Simulation summary

Cl substituting for Cu at the (211) twin boundary in θ-CuAl2, substituting on the most compressed Cu site, one solute atom per 0.74 nm² by DFT (r2SCAN) (remark: not checked against measurements; may depend strongly on the coverage) -> segregation energy from its most stable form, off the lattice sites beside an empty Cu site, in bulk CuAl2 (negative if bound) 0.02 eV